crystal & system & method & remark & result \\
\hline
the reaction cyclo[C(CH2CH3)(SiH)CHCHCHCH]* → (EtCp)* + SiH* on Si-terminated IrSi(011) (axes b < a < c) & - & harmonic transition-state theory on r2SCAN+rVV10//rev-vdW-DF2 & the same calculation in rev-vdW-DF2 missed its lab check on barriers; no saddle, as the path falls straight to the products & log10 of the forward rate constant in s⁻¹ (200 °C) 8.1; log10 of the forward rate constant in s⁻¹ (300 °C) 8.9; log10 of the forward rate constant in s⁻¹ (400 °C) 9.5; log10 of the backward rate constant in s⁻¹ (300 °C, per site at unit coverages) 9.5 \\
elementary step RhO(CHD)* → RhO* + CHD* over Rh(211) & chd: 1,3-cyclohexadiene & harmonic transition-state theory on optB88-vdW//rev-vdW-DF2 & the same calculation in rev-vdW-DF2 missed its lab check on barriers; the barrier may be too low, as DFT didn't follow the whole path & log10 of the forward rate constant in s⁻¹ (200 °C) 11.0; log10 of the forward rate constant in s⁻¹ (300 °C) 11.2; log10 of the forward rate constant in s⁻¹ (400 °C) 11.4; log10 of the backward rate constant in s⁻¹ (300 °C, per site at unit coverages) 6.6 \\
reaction BC* → B* + C* on Si-terminated MnP-type RhSi(011) (axes b < a < c) & - & harmonic transition-state theory on RPBE//rev-vdW-DF2 & only an estimate, as no saddle converged & log10 of the forward rate constant in s⁻¹ (200 °C) -6.0; log10 of the forward rate constant in s⁻¹ (300 °C) -2.7; log10 of the forward rate constant in s⁻¹ (400 °C) -0.3; log10 of the backward rate constant in s⁻¹ (300 °C, per site at unit coverages) 6.3 \\
reaction Ru(Me-amd)2(CO)2* → Ru(Me-amd)(CO)2* + Me-amd* on Al-terminated RuAl(100) & Me-amd: N,N'-dimethylacetamidinate & harmonic transition-state theory on RPBE//rev-vdW-DF2 & the saddle is mainly another motion than the bond's breaking & log10 of the forward rate constant in s⁻¹ (200 °C) 4.1; log10 of the forward rate constant in s⁻¹ (300 °C) 5.6; log10 of the forward rate constant in s⁻¹ (400 °C) 6.7; log10 of the backward rate constant in s⁻¹ (300 °C, per site at unit coverages) -23.2; log10 of the reaction probability per collision from the gas (300 °C) -16.2 \\
Al(CH$_{3}$)$_{3}$_ads + MoBr$_{4}$_ads → Al(CH$_{3}$)$_{3}$Br_ads + MoBr$_{3}$_ads over Mo(110) & - & harmonic transition-state theory on RPBE//rev-vdW-DF2 & close to its periodic image, so may depend on the cell's size; only an estimate, as no saddle converged; a reactant or product has no intact minimum & log10 of the forward rate constant in s⁻¹ (200 °C, per site at unit coverages) 7.6; log10 of the forward rate constant in s⁻¹ (300 °C, per site at unit coverages) 8.6; log10 of the forward rate constant in s⁻¹ (400 °C, per site at unit coverages) 9.2 \\
the reaction BBB* → B2* + B* on Al/Co-terminated CoAl(110) & - & harmonic transition-state theory on optB88-vdW//rev-vdW-DF2 & the same calculation in rev-vdW-DF2 missed its lab check on barriers; the saddle has no imaginary mode on a rigid slab & log10 of the forward rate constant in s⁻¹ (200 °C) 0.2; log10 of the forward rate constant in s⁻¹ (300 °C) 2.4; log10 of the forward rate constant in s⁻¹ (400 °C) 3.9 \\
the reaction CHNH2* → CHNH* + H* on Ru(0001) & - & harmonic transition-state theory on optB88-vdW//rev-vdW-DF2 & the same calculation in rev-vdW-DF2 missed its lab check on barriers & log10 of the forward rate constant in s⁻¹ (200 °C) 3.4; log10 of the forward rate constant in s⁻¹ (300 °C) 5.2; log10 of the forward rate constant in s⁻¹ (400 °C) 6.4; log10 of the backward rate constant in s⁻¹ (300 °C, per site at unit coverages) 0.3 \\
reaction HF* → F* + H* on Ni/Si-terminated NiSi(010) (axes b < a < c) & - & harmonic transition-state theory on rev-vdW-DF2 & this method missed its lab check on barriers; the saddle is mainly another motion than the bond's breaking & log10 of the forward rate constant in s⁻¹ (200 °C) 11.3; log10 of the forward rate constant in s⁻¹ (300 °C) 11.4; log10 of the forward rate constant in s⁻¹ (400 °C) 11.4; log10 of the backward rate constant in s⁻¹ (300 °C, per site at unit coverages) -3.2; log10 of the reaction probability per collision from the gas (300 °C) -0.8 \\
elementary step WI$_{2}$* + * → WI* + I* on W(110) & - & harmonic transition-state theory on r2SCAN+rVV10//rev-vdW-DF2 & the same calculation in rev-vdW-DF2 missed its lab check on barriers; a bond is so stretched that an adsorbate may be little more than its pieces; the path may not begin at the reactant's pose & log10 of the forward rate constant in s⁻¹ (200 °C) 7.9; log10 of the forward rate constant in s⁻¹ (300 °C) 8.7; log10 of the forward rate constant in s⁻¹ (400 °C) 9.2 \\
dissociation of cyclo[CH(CH$_{2}$CH$_{3}$)CH$_{2}$CH$_{2}$CH$_{2}$CH$_{2}$]* into cyclo[C(CH$_{2}$CH$_{3}$)CH$_{2}$CH$_{2}$CH$_{2}$CH$_{2}$]* and H* on the Ni-terminated (100) slab of δ-Ni$_{2}$Si (b < a < c) & - & harmonic transition-state theory on optB88-vdW//rev-vdW-DF2 & the same calculation in rev-vdW-DF2 missed its lab check on barriers & log10 of the forward rate constant in s⁻¹ (200 °C) 2.4; log10 of the forward rate constant in s⁻¹ (300 °C) 4.1; log10 of the forward rate constant in s⁻¹ (400 °C) 5.3; log10 of the backward rate constant in s⁻¹ (300 °C, per site at unit coverages) 8.7; log10 of the reaction probability per collision from the gas (300 °C) -4.3 \\
the reaction CCHCH(C)O* → CCHCHC* + O* on Ir(211) & - & harmonic transition-state theory on RPBE//rev-vdW-DF2 & - & log10 of the forward rate constant in s⁻¹ (200 °C) 9.1; log10 of the forward rate constant in s⁻¹ (300 °C) 9.9; log10 of the forward rate constant in s⁻¹ (400 °C) 10.4; log10 of the backward rate constant in s⁻¹ (300 °C, per site at unit coverages) -3.0 \\
Ta(NH$_{2}$)Br$_{3}$(a) + H(a) → Ta(NH$_{2}$)Br$_{2}$(a) + HBr(a) on an ε-TaN(10$\bar{1}$1) slab terminated by N atoms & - & harmonic transition-state theory on rev-vdW-DF2 & this method missed its lab check on barriers; the surface itself rearranges; only an estimate, as no saddle converged & log10 of the forward rate constant in s⁻¹ (200 °C, per site at unit coverages) -49.4; log10 of the forward rate constant in s⁻¹ (300 °C, per site at unit coverages) -38.4; log10 of the forward rate constant in s⁻¹ (400 °C, per site at unit coverages) -30.6; log10 of the backward rate constant in s⁻¹ (300 °C, per site at unit coverages) -21.0 \\